Calculated properties

NH2- and NH-covered beta-phase Si3N4(0001) (6.0 and 6.0 per nm², respectively), B atom (in BCl2; bonded to 2 Cl, and to N of the surface) of the adsorbed product of the step N-H* + BCl3 → N-BCl2* + HCl, coverage 0.67 per nm² by r²SCAN+rVV10 (remark: the product may have lower forms) -> r(B-Cl) 1.78 Å, adsorbate–surface B–N bond length 1.38 Å, Δz above the uppermost heavy atom of the adsorbate-free surface 1.3 Å
(2×1)-reconstructed Si(100) surface with each dimer atom capped by one F, B atom (in BCl2; bonded to 2 Cl, and to F of the surface) of reacted BCl3 (split into BCl2F (with F from the slab, with no bond to the surface) and Cl (on Si)), coverage 0.85 per nm² by r²SCAN+rVV10 (remark: other products may be lower) -> r(B-Cl) 1.74 Å, adsorbate–surface B–F bond length 1.32 Å, Δz above the uppermost heavy atom of the adsorbate-free surface 1.7 Å